Computed values

Within PET-OMat-S (machine-learned potential), ordered In0.75Ga0.25P0.75Sb0.25 [Pmm2, no. 25] ([001]–[100] shear strain: +1.12%) is found to have a strain energy Es of 0.381 meV/atom and a shearing stress (τ) of 0.407 GPa.
high-temperature V3O5 [C2/c] (-1% biaxial strain in the (001) plane) was studied in CHGNet 0.3.0 (machine-learned potential), where its strain energy Es equals 0.888 meV/atom and its mean in-plane normal stress in the tension-positive convention equals -1.414 GPa.
Within GGA-PBEsol, Sc2In3GaN6 [Cm] (+2.4% biaxial strain in the (001) plane) is found to have a strain energy Es of 12.80 meV/atom and a mean in-plane normal stress in the tension-positive convention of 6.979 GPa.
ordered SnS1.75Se0.25 [R3m, no. 160] (+1.2% biaxial strain parallel to (0001)) was studied in MACE-MPA-0+D3(BJ) (machine-learned potential), where its strain energy Es equals 2.139 meV/atom and its mean in-plane normal stress in the tension-positive convention equals 1.192 GPa.
ordered Nb0.5Ta0.5P [P-6m2, no. 187] (uniaxially strained by -3% along [1-100]) was studied in PET-OMAD-S (machine-learned potential), where its strain energy Es equals 8.233 meV/atom and its uniaxial stress σ (positive in tension) equals -5.829 GPa.
Within PET-OMat-S (machine-learned potential), Pb5SnSe6 [P2/m, no. 10] (+1.6% biaxial strain parallel to (010)) is found to have a strain energy Es of 3.649 meV/atom and a mean in-plane normal stress in the tension-positive convention of 1.197 GPa.
cubic cobaltosic oxide (-1.5% biaxial strain parallel to (111)) was studied in GGA-PBEsol (remark: not the ground state; doubtful), where its strain energy Es equals 4.816 meV/atom.
Within PET-OMat-S (machine-learned potential), Ga3AlO6 [R3] (+3% biaxial strain in the (0001) plane) is found to have a strain energy Es of 23.03 meV/atom and a mean in-plane normal stress in the tension-positive convention of 12.24 GPa.
Within PET-MAD-S 1.6 (machine-learned potential), Zn2AsBr [P3m1, no. 156] (-1.5% biaxial strain parallel to (11-20)) is found to have a strain energy Es of 2.029 meV/atom and a mean in-plane normal stress in the tension-positive convention of -0.839 GPa.
Within revPBE, rutile TiO2 [P42/mnm] (+2% uniaxial strain along [100], other dimensions held) is found to have a strain energy Es of 3.199 meV/atom and a uniaxial stress σ (positive in tension) of 4.673 GPa.
Within PET-MAD-S 1.6 (machine-learned potential), Ag2CuAl [P3m1, no. 156] (uniaxially strained by +1.6% along [11-20]) is found to have a strain energy Es of 1.187 meV/atom and a uniaxial stress σ (positive in tension) of 1.468 GPa.
Within r²SCAN+D3(BJ), zincblende cadmium(II) telluride [F-43m, no. 216] (uniaxially strained by -1% along [111]) is found to have a strain energy Es of 0.636 meV/atom and a uniaxial stress σ (positive in tension) of -0.523 GPa.